Calculated properties

At the r²SCAN level, F-43m BP with [Te_P] = 1.3×10²¹ cm⁻³ (3.12% of P sites) (periodically repeated neutral dopants, lattice constants fixed at the undoped r2SCAN values, no SOC) (remark: not checked against measurements) shows a dopant scattering strength for electrons 0.04 eV from the band edge at scattering vector 0.69 Å⁻¹, as rms matrix element times cell volume of 14 eV Å³. According to PBE0-D3(BJ)/SMD//B3LYP-D4 with 12 explicit outer waters, the aqueous conversion of [VO(H3SiO4)(OH)(H2O)3]⁺ and H4SiO4 into [VO(H3SiO4)2(H2O)3]⁺ and H2O (ligand, in any protonation state: silicate) (remark: not checked against measurements, and ωB97M-V/SMD's mean absolute error on binding constants is 2.5 log units) has a log10(K_eq) at T = 25 °C of 0.1. According to r²SCAN, a free-standing 3.06 nm thick (11-20) film of WC (space group P-6m2) (21 atomic layers) (remark: this method missed its lab check on elements' work functions; magnetic here, unlike the bulk, perhaps spuriously) has a workfunction ϕ of 4.79 eV. At the PBEsol on HSE06 geometries level, O_P-Si_Ga in zincblende GaP (charge -1, spin 1/2, about C1 symmetry, nucleus: Ga with 3 P at 2.42 to 2.57 Å and 1 Ga at 2.81 Å, with the most spin) (remark: this charge is never the stable one; the isotropic part lacks core polarization) shows a ⁶⁹Ga isotropic hyperfine coupling of 1958 MHz and an axial hyperfine coupling constant b of ⁶⁹Ga (with A∥ = a + 2b) of 10.2 MHz. At the HSE06 on r2SCAN geometries level, an O atom (bonded to 1 In, 2 Ga and 1 Zn at 1.88 to 2.32 Å) in amorphous oxide with a metal composition of In:Ga:Zn = 1:2:1 (pristine structure from quench run 7) (remark: such values missed their lab check; a learned potential made the glass) shows a ¹⁷O quadrupolar coupling constant C_Q of 3.32 MHz. According to HSE, S on N's site next to Sc on Al's site in wurtzite AlN (space group P63mc) (charge 0, spin 1/2, about Cs symmetry, nucleus: N with 4 Al at 1.87 to 1.91 Å, 5.34 Å from the atom with the most spin) (remark: rough, as it's sensitive to the k-mesh) has a ¹⁴N Fermi contact hyperfine constant of 3.67 MHz and a nitrogen-14 anisotropic hyperfine parameter (A∥ − a)/2 of 0.16 MHz. At the rev-vdW-DF2 level, an ordered monolayer of the aminosilane C8H21NSi (O-H* + R-SiMe2(NMe2) → O-SiMe2R* + HNMe2, R = butyl) on α-quartz SiO2(10-10) with 7.6 vicinal silanols per nm² (2.55 molecules/nm², 2 per cell) shows a number of gauche dihedrals in the tail chains of 0 per cell, an average number of bonds anchoring the adsorbate to the surface of 1 per molecule and an avg. bond length, adsorbate Si to substrate O of 1.71 Å. According to r2SCAN molecular dynamics, one impact of a neutral 50 eV Ar atom on pristine molybdenum (110) surface (incidence ⊥ surface, two top-layer Mo atoms 1.56 and 1.68 Å off the incident axis, slab T = 0 K, depth from the top host atom (+ below, − above)) (remark: one trajectory, not a mean) has a slab KE at t = 27.9 fs of 5.07 eV, a slab KE at t = 34.2 fs of 11.47 eV, a slab KE at t = 38.5 fs of 18.77 eV, a slab KE at t = 48.8 fs of 31.43 eV, a slab KE at t = 75.6 fs of 21.93 eV and a slab KE at t = 111.1 fs of 12.62 eV. At the rev-vdW-DF2 level, the dissociation of adsorbed Ni(PF3)4 into adsorbed Ni(PF3)3 and PF3 on the Ni/Si-terminated NiSi(111) surface already bearing 1.9 PF3 per nm² (simulation cell of 1.54 nm² in the surface plane) (remark: this method missed its lab check on clean surfaces' barriers) shows a transition-state energy relative to the adsorbed reactant of 1.05 eV and a transition-state energy relative to the gas-phase reactant of 0.37 eV. According to ωB97M-V//ωB97X-D3(BJ), the gas-phase ion-pair formation e⁻ + Rh(iPr-amd)(C2H4) → Rh(C2H4)⁺ + iPr-amd⁻ + e⁻ (iPr-amd: N,N'-diisopropylacetamidinato) (remark: not checked against measurements) has a 0 K thermochemical limit for the reaction of 8.26 eV. According to r2SCAN ΔSCF on r2SCAN+rVV10 geometries, a C atom (bonded to 3 H and C; 5.2 Å above the adsorbate-free surface's top heavy atom; one of 3 alike) of intact adsorbed Hf(NEtMe)4 on amorphous Al2O3 with 7.2 OH groups/nm² (adsorbed at a surface density of 0.45 × 10¹⁴ per cm²) (remark: its lab check passed, but had no case like this; one small patch, and a learned potential made the glass; the surface is metastable, as it has a lower form; at best metastable, as a reacted form is lower) has an E_B(C 1s) (adsorbate-free surface E_vac = 0, calibrated to one experimental line) of 290.11 eV. At the HSE06-D3(BJ)//r2SCAN+rVV10 level, the reaction O-H* + Ta(NtBu)(NEt2)3 → O-Ta(NtBu)(NEt2)2* + HNEt2 (first ligand exchange) on hydroxylated m-HfO2(001) (7.6 bridging OH nm⁻²) (1.06 nm² slab cell) (remark: not checked against measurements) shows an E_ads of the unreacted molecule (negative = bound) of -1.90 eV, an energy of the separated products relative to the separated reactants of -1.08 eV, an E(separated products, best site found) − E(separated reactants) of -2.80 eV, a reaction energy from separated reactants to adsorbed products, before desorption of -2.04 eV and a desorption energy E_des (gaseous product) of 0.96 eV.